Calculated properties

* AgCu3Al2 (P3m1), neutral Cu vacancy (site 3 of 3), 54-atom cell: r2SCAN+SOC density of states within about 0.4 eV of the Fermi energy 0.286 states/eV per atom
* IrPTi (#62), neutral Ti antisite on the Ir site, 24-atom supercell: PBEsol+U density of states within about 0.4 eV of the Fermi energy 0.486 states/eV per atom